Computed values

Crystal	Symmetry	System	Theory	Remark	Result
reaction Co(acac)3* + H* → Co(acac)2* + Hacac* on Al/Co-terminated CoAl(110)	-	Hacac: acetylacetone (enol), acac: acetylacetonate	harmonic transition-state theory on rev-vdW-DF2	this method missed its lab check on barriers; a lower minimum lies just before the saddle; DFT didn't follow the whole path	log₁₀(k1/s⁻¹), forward step, per site with θ = 1 for each adsorbed reactant, T = 200 °C -3.5; log₁₀(k1/s⁻¹), forward step, per site with θ = 1 for each adsorbed reactant, T = 300 °C -0.6; log₁₀(k1/s⁻¹), forward step, per site with θ = 1 for each adsorbed reactant, T = 400 °C 1.5
pseudomorphic Pt on bare MgO(100)	-	1 monolayer	r²SCAN+rVV10	-	work function 5.37 eV; min. distance, first deposited layer to substrate oxygen atoms 2.27 Å; Bader charge per atom in the first layer -0.19 e; layer-resolved Hirshfeld spin moment per atom of the top layer, absolute value 0.81 μ_B; surface-layer d-band centre with respect to the Fermi level -1.83 eV
gas-phase dissociation MoCp2F2 → MoCpF2 + Cp	-	-	ωB97M-V//ωB97X-D3(BJ)	not checked against measurements; a ground state's spin is unsure	0 K bond dissociation energy 2.49 eV
amorphous SiO2 with 4.1 OH per nm²	-	reaction O-H* + Ru(EtCp)2 → O-Ru(EtCp)* + EtCpH (Ru(EtCp)2 = bis(ethylcyclopentadienyl)ruthenium) at a full inhibitor layer of acetylacetone (enol) (bound by Hacac → C5H7O2* + H*; 0.7 per nm²), 1.45 nm² cell, gas at 10 Pa	transition-state theory on r²SCAN+rVV10	not checked against measurements; one patch of a glass that a learned potential made; the slab has a lower form; with estimated vibrations	activation energy for reaction out of the adsorbed state from the Arrhenius equation at 250 °C 1.98 eV; log10(ν / s⁻¹) of the reaction out of the adsorbed state at 250 °C 11.1; log10 of the rate constant from the adsorbed state in s⁻¹ at 250 °C -8.0; log10 of the backward rate constant (s⁻¹) at 250 °C 1.7; Arrhenius activation energy of the gaseous product's desorption step, 250 °C 2.08 eV; log10(A_des / s⁻¹) for the gaseous product at 250 °C 17.7
hydroxylated (-111) surface of monoclinic ZrO2, with 4.5 bridging OH groups per nm²	-	reaction [C4H10O3P]H* + HfCl4 → [C4H10O3P]HfCl3* + HCl at a full inhibitor layer of butylphosphonic acid (bound by BuPO3H2 + OH* → PC4H10O3* + H2O; 4.5 per nm²), less one molecule per cell,, 10 Pa gas pressure, 1.33 nm² cell	transition-state theory on r²SCAN+rVV10	not checked against measurements; a chelated product may be lower; an unconfirmed saddle; the reference layer relaxed to a lower form; with estimated vibrations	log10(net TOF / s⁻¹) at 150 °C, without competing reactions -1.5; log10(net TOF / s⁻¹) at 250 °C, without competing reactions -1.3; log10(net TOF / s⁻¹) at 350 °C, without competing reactions -1.1
a-Si3N4 surface bearing 4.3 NH2 groups and 4.3 NH groups per nm²	-	reaction N-H* + MoCl5 → N-MoCl4* + HCl at a full inhibitor layer of pinacolborane (bound by HBpin + H* → BC6H12O2* + H2; 1.7 per nm²), 10 Pa gas pressure, 1.16 nm² cell	transition-state theory on HSE06-D3(BJ)//r²SCAN+rVV10	not checked against measurements; its edge-sharing tetrahedra may be unusually reactive; one patch of a glass that a learned potential made; the slab has a lower form; with estimated vibrations	log10 γ (γ = reaction probability per collision) at 400 °C -6.1
SrPdIn	Pnma, No. 62	r2SCAN-relaxed structure, b < a < c	r²SCAN + spin-orbit coupling + Boltzmann transport with a constant relaxation time	the same calculation in r2SCAN missed its lab check on Hall coefficients for a constant mean free path; so anisotropic that a polycrystal's value can lie far from the mean	low-field ordinary Hall constant at 295 K for a field applied along the a direction (positive if hole-like) 2.93 ×10⁻¹⁰ m³/C; ordinary RH at 295 K (H ∥ b, low-field limit, negative if electron-like) -1.20 ×10⁻¹⁰ m³/C; normal Hall coefficient at 295 K in a weak magnetic field parallel to c (negative for n-type conduction) 2.22 ×10⁻¹⁰ m³/C; 295 K ordinary Hall coeff. (low field, avg. over directions, − for electrons, + for holes) 1.32 ×10⁻¹⁰ m³/C
isolated system of one neutral hydrogen atom and one neutral iodine atom	-	most stable electronic state found, E = 0 for the dissociated atoms	scalar-relativistic CCSD(T)	not checked against measurements	interatomic potential at 0.6 Å 74.91 eV; interatomic potential at 0.7 Å 45.32 eV; interatomic potential at 0.8 Å 26.88 eV; interatomic potential at 0.9 Å 15.06 eV; interatomic potential at 1 Å 7.511 eV; interatomic potential at 1.1 Å 2.747 eV
gaseous benzotriazole	-	-	ωB97M-V without VV10//ωB97X-D3(BJ)	-	molecular dipole moment 3.98 D; rotationally averaged electronic polarisability in the static limit 13.4 Å³
1T-NiTe2	P-3m1	r2SCAN structure	r²SCAN + spin-orbit coupling + Boltzmann transport with a constant mean free path	not checked against measurements; without dispersion, so weakly bound layers or chains may lie too far apart	three-axis-averaged transverse orbital Δρ/ρ(0) at Bℓ = 100 T nm (ℓ the mean free path) 1.2 %; three-axis-averaged transverse orbital Δρ/ρ(0) at Bℓ = 1000 T nm (ℓ the mean free path) 43 %; orbital Δρ/ρ (B ∥ I, three-axis average, Bℓ = 100 T nm) 0.69 %; orbital Δρ/ρ (B ∥ I, three-axis average, Bℓ = 1000 T nm) 24 %
wurtzite AlN with Mg on 16.7% of the cation sites and V on 8.33% of the cation sites	-	stress-free, one quasi-random Al36Mg8V4N48 cell	HSE06 on r²SCAN+rVV10 geometries	this method missed its lab check	theoretical bandgap (counting any defect levels) 1.98 eV
initially bare InP(110), after adsorbing 10.9 F per nm²	-	reaction HF(g) → F(surface) + 1/2 H2(g), 1.47 nm² cell	r²SCAN+rVV10	this method missed its lab check on metals; a rebuilt layer, which a real surface needn't reach	average ΔE of reaction over the coverage range from zero to the present coverage -0.74 eV